formula; symmetry; system; method; calculated band gap [eV]
AgCu8; I4/mmm; +2.4% biaxial strain in the (001) plane; HSE06; 0.0
tetragonal V2TiCaO8; I-4m2, No. 119; -; PBEsol; 1.7